junction between AlAs₀.₀₆₂₅P₀.₉₃₇₅ and GaAs (substrate: GaAs(001)) | HSE06 with spin–orbit coupling | conduction band offset ΔEc (positive if lower in AlAs₀.₀₆₂₅P₀.₉₃₇₅) 0.313 eV | valence band offset ΔEv (positive if lower in GaAs) -0.880 eV | calculated bandgap of AlAs₀.₀₆₂₅P₀.₉₃₇₅ 1.87 eV | calculated bandgap of GaAs 1.30 eV
In0.1875Al0.5625Ga0.25N/Al0.1875Ga0.8125N on GaN(0001) | HSE06 with spin–orbit coupling | conduction band offset ΔEc (positive if lower in In₀.₁₈₇₅Al₀.₅₆₂₅Ga₀.₂₅N) 0.0921 eV | calculated bandgap of In₀.₁₈₇₅Al₀.₅₆₂₅Ga₀.₂₅N 3.52 eV | calculated bandgap of Al₀.₁₈₇₅Ga₀.₈₁₂₅N 3.57 eV